Computed values

Calculations on Pd2AuAl3 in P4/mmm with r²SCAN yield a formation enthalpy of -0.7 eV atom⁻¹. Calculations on C$_3$H$_5$N$_3$O$_2$ in Pna2$_1$, #33 with HSE yield a computed min. direct gap of 6.05 eV and a computed E$_{gap}$ with SO coupling of 5.85 eV. With r²SCAN, we obtain for Sn2 Sr1 Y2 in P4/mbm, #127 a ρ × λ (worst axis) of 57.5 ×10⁻¹⁶ Ω m². Calculations on C$_{32}$H$_{24}$N$_6$O$_2$ in P-1, #2 with r²SCAN+rVV10 yield a ⟨q$_{Bader}$⟩(C) of 0.26 e, a ⟨q$_{Bader}$⟩(H) of 0.07 e, a ⟨q$_{Bader}$⟩(O) of -1.16 e and a ⟨q$_{Bader}$⟩(N) of -1.29 e. With r²SCAN, we obtain for Ce1 Mg3 in Fm-3m, #225 a CIELAB lightness L* of 81, a CIELAB a* of 1, a CIE b* of 0.00 and a C* of 1. With r²SCAN, we obtain for TiNbPd14 in P4/mmm a volume-normalized absorption cross section of a small nanosphere in water (400–700 nm) of 10 μm²/μm³ and a volume-normalized absorption cross section of a small nanosphere in water (700–1350 nm) of 3.3 μm²/μm³. Calculations on As1 Ca1 Sn1 in P4/nmm, #129 with r²SCAN+rVV10 yield a mean atomic volume of 27 Å³/atom. Calculations on AgCu2TeS in P21/m with r²SCAN yield an occupation n_4d per Ag atom of 9.8, a mean energy of the filled silver 4d states measured from the Fermi level of -4.23 eV, an occupation n_3d per Cu atom of 9.7, a mean energy of the filled copper 3d states measured from the Fermi level of -2.66 eV, an occupation n_5s per Te atom of 1.9 and a mean energy of the filled tellurium 5s states measured from the Fermi level of -11.58 eV. With r²SCAN, we obtain for Al3 Ca1 Pt2 in P6/mmm, #191 a Ca 3d PDOS at E$_F$ (states/eV/Ca atom) of 0.42, a Pt 5d PDOS at E$_F$ (states/eV/Pt atom) of 0.20 and an Al 3p PDOS at E$_F$ (states/eV/Al atom) of 0.37. Calculations on La5 Te4 Zn1 in I4/m, #87 with r²SCAN+rVV10 yield a formation enthalpy of -1.5 eV atom⁻¹. Calculations on Al9 Rh2 Y3 in Immm, #71 with r²SCAN yield a real part of the dielectric function at 633 nm of -1.4 and an ε$_2$ at 633 nm of 26. Calculations on Pd8Cu2Bi in C2/m with r²SCAN yield a volume-normalized absorption cross section of a small nanosphere in water (400–700 nm) of 17 μm²/μm³ and a volume-normalized absorption cross section of a small nanosphere in water (700–1350 nm) of 4.0 μm²/μm³.